- Ti_W in free-standing monolayer Janus 2H-WSSe: dielectric-dependent range-separated hybrid r²SCAN favored charge state with the Fermi energy at the gap centre -1 e, highest stable charge state 1 e, most negative stable charge state -2 e
- vanadium on Mo's site in free-standing monolayer MoSi2N4: dielectric-dependent range-separated hybrid r²SCAN (remark: a charge is only barely stable) favored charge state with the Fermi energy at the gap centre -1 e, highest stable charge state 1 e, most negative stable charge state -1 e